* quartz (SiO$_{2}$) (space group P3$_{2}$21), B in an interstitial position ($\mathrm{B_{i}}$), q = +1, point group C1: PBEsol at r2SCAN's lattice (remark: the structure may be metastable in r2SCAN) average B–O bond length over 2 bonds to the defect B 1.316 angstrom